When Fe4SnSe3S2 (space group P1) is calculated with r²SCAN+rVV10, the calculated electronic band gap is 0.45 eV. We ran DFT (r2SCAN) on the (10-11) surface of Cs6Ti7Te14 (space group R-3) and found that its surface formation energy is 0.12 J m-2.